Simulation summary

* methylated amorphous SiO2 (a model of SiOCH), with 2.8 Si-CH3 and 1.4 OH per nm², full inhibitor layer of aniline (bound by aniline → C6H6N* + H*, opening a bond of the surface), 1.45 nm² cell, 4.1 molecules per nm²: ωB97M-V//r2SCAN+rVV10 (remark: r2SCAN+rVV10 missed its lab check on layers' densities and losses; one patch of a glass that a learned potential made; sensitive to the site; the layer with a gap isn't in its best packing; the slab may have a lower form; this layer may not form) reaction energy for re-adsorption of the most weakly bound molecule -0.67 eV
* disordered RuO2 layer on Ru(0001), with 3.8 OH per nm² (a model of ruthenium's native oxide), full inhibitor layer of aniline (bound by aniline + OH* → C6H6N* + H2O), 1.57 nm² cell, 3.8 molecules per nm²: optB88-vdW//r2SCAN+rVV10 (remark: r2SCAN+rVV10 missed its lab check on layers' densities and losses; its electronic state is in doubt; one patch of a glass that a learned potential made; sensitive to the site; the layer with a gap isn't in its best packing) reaction energy for re-adsorption of the most weakly bound molecule -0.78 eV